Q: What does HSE give for YCu2O4 [C2/c]?
A: The average altermagnetic splitting ⟨ΔE⟩ from HSE06 is 0.039 eV.

Q: What does HSE give for Ba2Ni2PdO5 [I-4m2]?
A: The average altermagnetic splitting ⟨ΔE⟩ from HSE06 is 0.051 eV.

Task: estimate the a test of r²SCAN's magnetic order (no splitting calculated) result for KMnMoO4F [C2/c] (remark: not an altermagnet).
Answer: average altermagnetic splitting ⟨ΔE⟩ from HSE06 0.000 eV

Q: What does a study of an altermagnet's splitting in HSE06 (with r²SCAN's k-mesh correction) give for Ba4Sm4Zn4Mn2Fe2O21 [P-4m2] (remark: from a coarse k-mesh)?
A: The average altermagnetic splitting ⟨ΔE⟩ from HSE06 is 0.093 eV.